{"compound": "NiCuTe2 (10-10) surface", "space_group": "P-3m1", "system": "t_film = 10.8 Å", "method": "PBE", "workfunction [eV]": 4.78}